When monoclinic bismuth titanate is calculated with r2SCAN, the highest polar longitudinal frequency is 864 cm-1. We ran r2SCAN on Li5AlS4 (P21/m) and found that its highest polar longitudinal frequency is 518 cm-1. When FeSeO$_4$ (iron(II) selenate) (Cmcm, #63) is calculated with r²SCAN+U and HSE06, the highest polar longitudinal frequency is 943 cm-1. When La4Ga6O15 (Ima2) is calculated with r2SCAN, the highest polar longitudinal frequency is 761 cm-1. We ran r2SCAN on Ti(SO$_4$)$_2$ (titanic sulfate) (R3, #146) and found that its highest polar longitudinal frequency is 1387 cm-1. We ran r²SCAN+U+rVV10 and HSE06 on Co(O$_2$)F$_2$ (P2/c, #13) and found that its highest polar longitudinal frequency is 1586 cm-1. We ran r²SCAN and r²SCAN+rVV10 on Ca$_2$Bi$_2$Se$_5$ (P$\bar{3}$m1, #164) and found that its highest polar longitudinal frequency is 264 cm-1. We ran r²SCAN+rVV10 and HSE06 on C$_4$H$_4$MnN$_8$O$_2$ (P2$_1$/c, #14) and found that its highest polar longitudinal frequency is 3245 cm-1. When BiRuO4 (Pc) is calculated with r²SCAN and PBEsol+U, the highest polar longitudinal frequency is 709 cm-1. We ran r²SCAN and r²SCAN+rVV10 on elpasolite cesium sodium bismuth chloride (remark: has imaginary modes) and found that its highest polar longitudinal frequency is 274 cm-1. We ran r2SCAN on SrBi$_3$CuS$_6$ (Pmc2$_1$, #26) and found that its highest polar longitudinal frequency is 300 cm-1. We ran r²SCAN and r²SCAN+rVV10 on BaSeS$_3$ (Pnma, #62) and found that its highest polar longitudinal frequency is 388 cm-1. We ran r²SCAN and HSE06 on Li8NbO6 (P-1) and found that its highest polar longitudinal frequency is 801 cm-1. We ran r2SCAN on Ca$_2$CuZn$_2$P$_3$ (P6$_3$/mmc, #194) and found that its highest polar longitudinal frequency is 335 cm-1. When MnFe$_2$Sb$_2$(PO$_4$)$_6$ (R$\bar{3}$, #148) is calculated with r²SCAN+U and HSE06, the highest polar longitudinal frequency is 1292 cm-1. We ran r²SCAN+U and HSE06 on ZnMn$_2$SnO$_6$ (R3, #146) and found that its highest polar longitudinal frequency is 637 cm-1. When CdSnF$_6$ (R$\bar{3}$, #148) is calculated with r2SCAN, the highest polar longitudinal frequency is 628 cm-1. We ran r²SCAN+rVV10 and HSE06 on C12H6MnN2O4 (C2/c) and found that its highest polar longitudinal frequency is 3209 cm-1. We ran r²SCAN and PBEsol+U on La$_2$TiVS$_6$ (P2$_1$/c, #14) and found that its highest polar longitudinal frequency is 372 cm-1. When Ag2In2TeSe3 (C2) is calculated with r²SCAN and r²SCAN+rVV10, the highest polar longitudinal frequency is 224 cm-1. We ran r2SCAN on Mg$_4$P$_6$N$_{12}$Se (I$\bar{4}$3m, #217) and found that its highest polar longitudinal frequency is 1173 cm-1. When V$_3$O$_5$ (trivanadium pentoxide) (P2/c, #13) is calculated with r²SCAN+U and PBEsol+U, the highest polar longitudinal frequency is 740 cm-1. We ran r2SCAN on Mg$_2$PdO$_4$ (Cmmm, #65) and found that its highest polar longitudinal frequency is 681 cm-1. When zincblende beryllium polonide is calculated with r2SCAN, the highest polar longitudinal frequency is 459 cm-1.